formula & space group & case & method & remark & result \\
\hline
Ti2NbMoSi4 & Pmmm & - & HSE & doubtful: it includes the strain energy of another functional's geometry & E_form -0.45 eV/atom \\
ThNI & - & ultrathin sheet & r²SCAN & - & VBM depth below vacuum 6.21 eV \\
CdMoN₂ & No. 186 & - & PET-OMAD-S (machine-learned potential) & - & bulk elastic modulus 209 GPa \\
Cu₃Ag & No. 59 & - & r2SCAN+SOC & - & DOS within ~0.2 eV of E_F 0.317 states/eV per atom \\